Computed values

* CH3-terminated amorphous SiO2 (4.1 Si-CH3 nm⁻²), O atom (bonded to C and Si of the surface) of reacted atomic O (turned into CH3O (with CH3 from the slab, on Si)), surface concentration Γ = 0.69 nm⁻²: HSE06 ΔSCF on r²SCAN+rVV10 geometries (remark: its lab check passed, but had no case like this; one small patch, and a learned potential made the glass; other products may be lower) binding energy Eb of the oxygen 1s level with respect to the vacuum level of the surface without adsorbates (calibrated to one measured line) 537.23 eV, ΔBE(O 1s) vs. the substrate peak -0.05 eV
* surface-hydroxylated m-HfO2(001) (7.6 OH_br/nm²), surface O atom (bonded to 2 Hf, and to Mo of the adsorbate; 0.9 Å below the adsorbate-free surface's top heavy atom) beside the adsorbed product of the step O-H* + MoO2Cl2 → O-MoO2Cl* + HCl, surface concentration Γ = 0.95 nm⁻²: HSE06 ΔSCF on r²SCAN+rVV10 geometries (remark: its lab check passed, but had no case like this; the product may have lower forms) binding energy Eb of the oxygen 1s level with respect to the vacuum level of the surface without adsorbates (calibrated to one measured line) 534.76 eV, ΔBE(O 1s) vs. the substrate peak -0.55 eV